Within r2SCAN+rVV10, NH3 on an otherwise clean Ir(111) surface (not dissociated, surface concentration 0.98E14 cm-2) is found to have a length of the shortest adsorbate-to-surface N-Ir bond of 2.14 Å and a largest Δr(N–H) upon adsorption of 0.003 Å.